grattarolaite (Fe3PO7) by HSEsol (remark: not the ground state) => calculated bandgap 3.2 eV
GeSi5N8 (Pm, No. 6), uniaxial strain ∥ [010]: +3%, transverse dimensions constant by PBEsol => calculated bandgap 3.4 eV